{"compound": "VRuCoNi", "space_group": "Pmmm, orthorhombic", "method": "PBEsol", "magnetic moment [Bohr magnetons per atom]": 0.15}
{"compound": "tetramanganese nitride", "space_group": "Pm-3m, cubic", "method": "r2SCAN", "magnetic moment [Bohr magnetons per atom]": 2.80, "expt.": "saturation moment per atom 0.228 μB (fcc)"}
{"compound": "CrCu2ZnN", "space_group": "P4/mmm, tetragonal", "system": "-4.5% biaxial strain in the (001) plane", "method": "PBEsol", "magnetic moment [Bohr magnetons per atom]": 0.23}
{"compound": "CrPdNi6", "space_group": "P4/mmm", "method": "optPBE-vdW", "magnetic moment [Bohr magnetons per atom]": 0.00}
{"compound": "Co2Ga2S5", "space_group": "P6_3/mmc, hexagonal", "method": "HSE06", "magnetic moment [Bohr magnetons per atom]": 0.22}
{"compound": "PuF3", "space_group": "P63/mmc", "system": "+2.4% uniaxial strain along [11-20], other dimensions held", "method": "PBEsol", "magnetic moment [Bohr magnetons per atom]": 1.25}
{"compound": "Ba2MnZnO2SeS", "space_group": "P3m1, trigonal", "system": "spins ferromagnetic", "method": "HSE06", "magnetic moment [Bohr magnetons per atom]": 0.62}
{"compound": "Ti3RhCo4Ir4", "space_group": "P2/m, monoclinic", "method": "HSE06", "magnetic moment [Bohr magnetons per atom]": 0.63}
{"compound": "CoPtBr6", "space_group": "C2/m, monoclinic", "system": "spins ferromagnetic", "method": "PBEsol+SOC", "magnetic moment [Bohr magnetons per atom]": 0.37}
{"compound": "C26H12Br4FeO2S12", "space_group": "C2/c, monoclinic", "system": "+2% biaxial strain in the (001) plane", "method": "r2SCAN", "magnetic moment [Bohr magnetons per atom]": 0.09}
{"compound": "ordered NbReSe2.5Te1.5", "space_group": "P3m1, trigonal", "method": "rev-vdW-DF2", "magnetic moment [Bohr magnetons per atom]": 0.03}
{"compound": "MnBi2O6", "space_group": "P-31m, trigonal", "method": "MS2", "remark": "not the ground state", "magnetic moment [Bohr magnetons per atom]": 0.30}
{"compound": "BaCoO2H", "space_group": "P4/mmm, tetragonal", "method": "PBEsol", "magnetic moment [Bohr magnetons per atom]": 0.40}
{"compound": "molybdenum tetrabromide", "space_group": "C2/m, monoclinic", "method": "HSE06", "magnetic moment [Bohr magnetons per atom]": 0.20}
{"compound": "Fe2Pt6CuAg", "space_group": "Cm, monoclinic", "method": "PBEsol+SOC", "magnetic moment [Bohr magnetons per atom]": 0.76}
{"compound": "Na3CrH6", "space_group": "C2/m, monoclinic", "system": "-1% biaxial strain in the (001) plane", "method": "r2SCAN", "magnetic moment [Bohr magnetons per atom]": 0.30}
{"compound": "FeCoB2", "space_group": "P2_1/m, monoclinic", "system": "P21/m order with 60% unlike pairs", "method": "r2SCAN", "magnetic moment [Bohr magnetons per atom]": 0.34}
{"compound": "MgVO3", "space_group": "Cmcm, orthorhombic", "method": "TASK", "magnetic moment [Bohr magnetons per atom]": 0.20}
{"compound": "UNiP2", "space_group": "P4/nmm", "system": "+1.5% biaxial strain in the (001) plane", "method": "PBEsol+SOC", "magnetic moment [Bohr magnetons per atom]": 0.19}
{"compound": "VHfSe3Te", "space_group": "Pm, monoclinic", "method": "r2SCAN+D3(BJ)", "magnetic moment [Bohr magnetons per atom]": 0.22}
{"compound": "CaMg2MnSe4", "space_group": "Fmmm", "method": "LDA", "magnetic moment [Bohr magnetons per atom]": 0.00}
{"compound": "iron selenide", "space_group": "P6_3/mmc, hexagonal", "method": "PBEsol+SOC", "magnetic moment [Bohr magnetons per atom]": 1.04}
{"compound": "MoGa2SbO8", "space_group": "Cmmm", "method": "HSE06", "remark": "not the ground state", "magnetic moment [Bohr magnetons per atom]": 0.08}
{"compound": "Ti3CrSe8", "space_group": "P-3m1, trigonal", "method": "r2SCAN+rVV10", "magnetic moment [Bohr magnetons per atom]": 0.23}